formula & case & functional & remark & Arrhenius activation energy for desorption of the gaseous product at 250 °C [eV] & log10 of the attempt frequency for desorption of the volatile product in s⁻¹ at 250 °C & 250 °C desorption rate constant of the gaseous product, as log10(k/s⁻¹) \\
\hline
a-SiO$_2$ with a surface OH coverage of 4.1 per nm² & reaction OH* + PhPO3H2 → C6H6O3P* + H2O (PhPO3H2 = phenylphosphonic acid), 1.45 nm² cell, gas at 10 Pa & transition-state theory on r²SCAN+rVV10 & not checked against measurements; one patch of a glass that a learned potential made; the slab has a lower form & 0.60 & 15.3 & 9.6 \\